Calculated properties

Calculations on the gas-phase ion-pair formation e⁻ + AlCl(NEt2) → AlCl⁻ + NEt2⁺ (rearranged) + e⁻ with CCSD(T)//ωB97X-D3(BJ) (remark: not checked against measurements) yield a reaction threshold energy from thermochemistry at 0 K of 6.86 eV.

Calculations on the gas-phase dissociative ionization e⁻ + AlH(NEt2) → AlH⁺ + NEt2 + 2 e⁻ with B2GP-PLYP-D3(BJ)//ωB97X-D3(BJ) (remark: not checked against measurements) yield a reaction threshold energy from thermochemistry at 0 K of 10.61 eV.

With B2GP-PLYP-D3(BJ)//ωB97X-D3(BJ), we obtain for the gas-phase dissociative electron attachment e⁻ + SnF4(PMe3) → SnF3(PMe3)⁻ (as loosely held pieces) + F (remark: not checked against measurements) a reaction threshold energy from thermochemistry at 0 K of 1.40 eV.

With B2GP-PLYP-D3(BJ)//ωB97X-D3(BJ), we obtain for the gas-phase dissociative ionization e⁻ + Si(OH)(OtBu) → Si(OtBu)⁺ + OH + 2 e⁻ (remark: not checked against measurements) a reaction threshold energy from thermochemistry at 0 K of 11.05 eV.

Calculations on the gas-phase dissociative ionization e⁻ + MoOCl(OMe) → MoOCl + OCH3⁺ (rearranged) + 2 e⁻ with ωB97M-V//ωB97X-D3(BJ) (remark: not checked against measurements) yield a reaction threshold energy from thermochemistry at 0 K of 11.23 eV.

With CCSD(T)//ωB97X-D3(BJ), we obtain for the reaction RuO2H(g) + e⁻ → Ru(O)H⁺(g) + O⁻(g) + e⁻ (remark: not checked against measurements; some of this molecule's thresholds have a large triples correction; a ground state's spin is unsure) a reaction threshold energy from thermochemistry at 0 K of 13.04 eV.

With CCSD(T)//ωB97X-D3(BJ), we obtain for the gas-phase dissociative ionization e⁻ + SiMe(NH2) → SiMe + NH2⁺ + 2 e⁻ (remark: not checked against measurements) a reaction threshold energy from thermochemistry at 0 K of 15.63 eV.

Calculations on the gas-phase dissociative ionization e⁻ + IrMe3 → IrMe2 + CH3⁺ + 2 e⁻ with r2SCAN-D4//ωB97X-D3(BJ) (remark: not checked against measurements) yield a reaction threshold energy from thermochemistry at 0 K of 12.79 eV.

Calculations on the gas-phase dissociative ionization e⁻ + ZrF(NMe2) → Zr(NMe2)⁺ (rearranged) + F + 2 e⁻ with CCSD(T)//ωB97X-D3(BJ) (remark: not checked against measurements; a ground state's spin is unsure) yield a reaction threshold energy from thermochemistry at 0 K of 12.42 eV.

With r2SCAN-D4//ωB97X-D3(BJ), we obtain for the gas-phase dissociative electron attachment e⁻ + Hf(OiPr) → Hf + OiPr⁻ (remark: not checked against measurements; an atom's spin-orbit lowering may be too small) a reaction threshold energy from thermochemistry at 0 K of 3.55 eV.

Calculations on the dissociative (e,2e) reaction of gas-phase SiF2ClI leading to neutral SiF2I and the Cl⁺ ion with ωB97M-V//ωB97X-D3(BJ) (remark: not checked against measurements) yield a reaction threshold energy from thermochemistry at 0 K of 17.82 eV.

With CCSD(T)//ωB97X-D3(BJ), we obtain for the dissociative (e,2e) reaction of gas-phase CHFI leading to neutral CHI and the F⁺ ion (remark: not checked against measurements; a ground state's spin is unsure; spin-contaminated) a reaction threshold energy from thermochemistry at 0 K of 22.08 eV.